Calculated properties

Crystal  Symmetry  Case  Functional  Remark  Result
ZrSSe (S/Zr/Se, bottom to top) atop monolayer ZrSe2, AbC AcB stacking  -  stacking notation starts at the bottom, capitals mark anions, common in-plane lattice imposed on the layers  DFT-LDA  not checked against measurements; rough, as the gap is nearly or fully closed  E_VBM − E_vac (top side) -5.611 eV; conduction-band minimum (CBM) measured from the upper-surface vacuum level -5.477 eV
CaMgSi2O6 with an amorphous structure  -  one H2 molecule, at one cell's bottleneck, in a ring of 2 Ca, 1 Mg, 4 Si and 7 O atoms, centred 1.47 Å from the nearest atom of the undisturbed glass, closest contact H to O 1.75 Å  PBE0-D3(BJ) on r2SCAN+rVV10 geometries  not checked against measurements; a learned potential made the glass; bonds of the glass change  permeation barrier (highest point on the lowest-barrier path through the glass, relative to the free gas) 0.84 eV; percolation barrier for diffusion through the glass, measured from the deepest site 1.08 eV
alpha-quartz SiO2  P3_221  Ir_i center, charge +2, spin 1/2, about C1 symmetry, nucleus: O with 2 Si at 1.62 to 1.64 Å, 2.78 Å from the atom with the most spin  HSE06 hybrid DFT  -  isotropic hyperfine parameter a for ¹⁷O -12.9 MHz; anisotropic ¹⁷O hyperfine coupling constant b (A∥ = a + 2b) -4.48 MHz; ¹⁷O quadrupolar coupling constant C_Q -5.34 MHz; EFG asymmetry (V_xx − V_yy)/V_zz 0.18; net spin within the atom's Voronoi cell 0.031 electrons; atomic s spin population ρ_s (PAW sphere) 0.002 electrons
an O vacancy near the interface of amorphous La2O3 on amorphous SiO2  -  6.0 Å into the amorphous SiO2 from interface 1, at a site bonded to 2 Si  HSE06 hybrid DFT  one site in one model  spin-only total magnetic moment of the supercell, charge state +2 0.00 Bohr magnetons; minimum Si–Si distance across the vacancy (q = +2) 4.15 Å
lone Co adatom at a step of Au(100) whose edge runs along a close-packed row  -  -  DFT (PBEsol)  -  energy change for attachment to the step from the lower terrace, relative to the terrace site -0.186 eV
the reaction Ir(EtCp)(cod)* → Ir(cod)* + (EtCp)* on Ir(211) precovered with 7.7 NH per nm²  -  1.82 nm² cell, cod: 1,5-cyclooctadiene  harmonic transition-state theory on RPBE//rev-vdW-DF2  the saddle has no imaginary mode on a rigid slab; any barrier to entering the layer is left out; DFT didn't follow the whole path; may be too fast, as any rise to the separated fragments isn't counted  log10 γ (reaction probability per gas-phase collision with the surface, no blocking by the layer, 300 °C) -26.6
O vacancy in the vicinity of the a-SiO2/a-Y2O3 interface  -  d = 1.3 Å from interface 1 into a-Y2O3, local coordination 4 × Y  TASK  one site in one model; shallow levels aren't counted; a lower structure may be missing  energetically favored charge state with the Fermi level at the top of the valence band of amorphous Y2O3 2 e; stable charge state with the Fermi level at the conduction band minimum of a-Y2O3 0.00 e
transition state of the gas-phase ligand metathesis of TaH2Cl3 with SiH4 yielding TaH3Cl2 and SiH3Cl  -  S = 0 pathway  ωB97X-D3(BJ)  -  imaginary frequency magnitude 231 cm⁻¹; r(Ta–Si) for the extra bond linking the two reactants 3.17 Å; Mayer bond order for the additional inter-reactant Ta-Si bond 0.23; Hirshfeld fragment charge (first reactant) 0.02 e
reaction Co(tmeda)Cl2* → Co(tmeda)Cl* + Cl* on Co/Si-terminated CoSi(100) precovered with 5.1 CH3 per nm²  -  1.56 nm² cell, tmeda: tetramethylethylenediamine  harmonic transition-state theory on RPBE//rev-vdW-DF2  the barrier may be too high, as the path starts above the reactants' lowest state; may be too fast, as any rise to the separated fragments isn't counted; the reactant is unbound in this method, so this means little  decadic logarithm of the forward rate coefficient in s⁻¹ at 200 °C 0.3; decadic logarithm of the forward rate coefficient in s⁻¹ at 300 °C 2.3; decadic logarithm of the forward rate coefficient in s⁻¹ at 400 °C 3.8
reaction Ti(CH3)2Cp2* → Ti(CH2)(CH3)Cp2* + H* on Si-terminated C54-TiSi2(111) precovered with 8.8 Si per nm²  -  supercell area of 1.82 nm²  harmonic transition-state theory on r2SCAN+rVV10//rev-vdW-DF2  the same calculation in rev-vdW-DF2 missed its lab check on clean surfaces' barriers; the search may have missed a lower arrangement of the layer; only an estimate, as no saddle converged; may be too fast, as any rise to the separated fragments isn't counted  log10 of the reactive sticking coefficient at 300 °C -2.6
C atom in an interstitial position near the boundary between nitrided SiO2 and 4H-SiC polar faces  -  0.4 Å into the 4H-SiC from interface 1, the Si face, (0001), of 4H-SiC against nitrided SiO2, bonded to 4 Si at charge +2, bonded to 4 Si at charge -2  r2SCAN meta-GGA  one site in one model; the defect moves or rebonds away from this site; a charge may be bound only by the small cell; its depth differs with its charge; the same calculation in HSE06 missed its lab check  effective correlation energy U for defect charge q = +1 1.58 eV
single Rh atom adsorbed on Mo(211)  -  -  r2SCAN+rVV10  the program warned about an electronic state; the slab's magnetism may be an artefact  nearest Mo neighbor distance at the minimum-energy binding site 2.48 Å; height above the topmost atom of the clean surface at the most stable adsorption site 1.13 Å; QTAIM (Bader) charge at the minimum-energy site -0.76 e; adatom local spin magnetic moment, magnitude, by Hirshfeld analysis at the energetically most favorable site 0.02 Bohr magnetons
layered hexagonal (held flat) GaN with Mg on 8.33% of the cation sites and Zr on 8.33% of the cation sites  -  clamped to the wurtzite phase's (0001) plane at +2% biaxial strain, one quasi-random Ga40Mg4Zr4N48 cell  DFT-LDA  not checked against measurements  ΔE relative to the wurtzite film 334.0 meV per formula unit
fluorinated monoclinic HfO2(001), with 7.6 bridging F per nm²  -  surface Hf atom (bonded to 4 O, 2 F and H, and to B of the adsorbate; 1.0 Å below the adsorbate-free surface's top heavy atom) beside reacted B2H6 (rearranged), coverage 0.95 per nm²  PBEsol ΔSCF on r2SCAN+rVV10 geometries  its lab check passed, but had no case like this; one of several forms of this termination; the surface is metastable, as it has a lower form; its calibration, in a metal, may not carry over; other products may be lower; less sure for a transition metal in a compound  BE(Hf 4f7/2) relative to E_vac of the surface prior to adsorption (single-line experimental calibration) 22.61 eV
Ti interstitial defect in hydrogenated amorphous silicon nitride with excess Si (SiN:H, 13 at.% H)  -  mean over the most stable site of each cell  HSE06 on r2SCAN geometries  not checked against measurements; the glass is a bond-switching model; the guest binds to a flaw of the glass in some cells; inside a band  ε(+3/+2) − E_v -0.24 eV
an extra Ag atom in amorphous HfSiO4  -  charge 0, mean over cells  PBEsol on r2SCAN geometries  not checked against measurements; a learned potential made the glass; charge or spin leaves the guest in some cells  barrier to diffuse 10 Å from its lowest-energy site 1.15 eV
amorphous indium zinc oxide with an atomic In:Zn ratio of 1:2  -  O atom (of those within 4 Å) whose 1s level changes most at an O vacancy (charge +2)  LAK with a full core hole on r2SCAN geometries  such values missed their lab check; a learned potential made the glass; some sites aren't minima in HSE06; some sites include a lasting rearrangement of the glass  O K-edge XAS centroid (528–548 eV, 1 eV broadening, calibrated to the measured ZnO peak), averaged over the 3 sites bonded to 2 In and 1 Zn 538.38 eV; O K-edge XAS centroid (528–548 eV, 1 eV broadening, calibrated to the measured ZnO peak), averaged over the 8 sites bonded to 2 In and 2 Zn 538.27 eV; O K-edge XAS centroid (528–548 eV, 1 eV broadening, calibrated to the measured ZnO peak), averaged over the 10 sites bonded to 1 In and 3 Zn 538.36 eV; centre of gravity of the oxygen K-edge absorption spectrum over 528–548 eV, with 1 eV broadening and calibration to the measured peak of ZnO, averaged across the 5 sites with 4 Zn as bonded neighbours 538.41 eV; O K-edge XANES onset energy shift with respect to the same atom in the defect-free host, 31-site average -0.24 eV; ΔE_onset (O K-edge XAS, same atom with defect minus without, min over 31 sites) -1.23 eV
Si(100)-(2×1), with one H on each dimer atom  -  reaction Si-H* + Mn(EtCp)2 → Si-Mn(EtCp)* + EtCpH (ligand exchange on a hydrogen-ended surface), 1.18 nm² cell  rev-vdW-DF2//r2SCAN+rVV10  not checked against measurements; the gas's spin state is unsure; the path was followed in a higher electronic state  reaction energy ΔE, separated reactants → adsorbed products (before desorption) -1.29 eV
AsH3 on amorphous Al2O3 with fluorine at 7.2 per nm²  -  0.90 intact molecules per nm²  r2SCAN+rVV10  not checked against measurements; one small patch, and a learned potential made the glass; the surface is metastable, as it has a lower form  E_slab+ads − E_slab − E_ads,free -0.70 eV
Al3Sc  Pm-3m  L12 structure, in uniaxial strain normal to (110), lateral lattice held  RPBE  -  true stress at 18% elongation 11.7 GPa; true stress at 21% elongation 12.2 GPa
AlN(0001) with 75% OH and 25% H2O on the top-layer Al sites  -  intact adsorbed Hf(NMe2)4, adsorbate coverage of 1.00 per nm²  r2SCAN on r2SCAN+rVV10 geometries  the slab has an unscreened polarization field; the surface is metastable, as it has a lower form; at best metastable, as a reacted form is lower  ΔE_vac relative to the adsorbate-free surface -0.14 eV
neutral Os atom interacting with a neutral Hg atom in vacuum  -  unrestricted formalism, lowest electronic state obtained  scalar-relativistic MP2  unlike r2SCAN's  net number of unpaired spins at a separation of 1.6 Å 0.00
surface reaction Si3H8* → SiH3SiH2SiH2* + H* on silicon-terminated CoSi2(111) precovered with 3.6 CO/nm²  -  supercell area of 1.12 nm²  optB88-vdW//rev-vdW-DF2  the same calculation in rev-vdW-DF2 missed its lab check on clean surfaces' barriers; the clean surface's value is doubtful; it binds differently on the clean surface  transition-state energy relative to that on the clean surface, both referenced to the gas phase 0.31 eV
Ti–N bond breaking by acid (H3O⁺) hydrolysis at an oxidized titanium nitride surface in water (cluster model: TiF3-NH2)  -  1 M etchant, +3 explicit H2O, hydrolytic cleavage  ωB97M-V/SMD//B3LYP-D4  this method missed its lab check; the metal has fewer neighbors than in many solids, so may react far more easily than its film; the metal may hold too few waters; ωB97M-V's barriers on metals are below measured ones  gas-phase electronic contribution to the activation free energy at 25 °C 70.3 kJ/mol; implicit solvation contribution to the free energy barrier at 25 °C -5.6 kJ/mol; ΔZPE term of the free-energy barrier ΔG‡ at 25 °C -2.4 kJ/mol; thermal enthalpy component of the free energy barrier at 25 °C 1.6 kJ/mol; entropy correction (-TΔS) to the Gibbs activation energy at 25 °C -3.4 kJ/mol